Calculated properties

formula, space group, system, functional, mean density of states in a window of roughly ±0.2 eV centred on EF [states/eV per atom], Fermi-surface average of vF [10⁵ m/s], strain energy Es [meV per atom], τ [GPa]
Ag2CuIn, "P3m1, no. 156", applied [11-20]–[0001] shear of +6.75%, DFT (PBEsol), 0.276, 10.01, 7.681, 1.870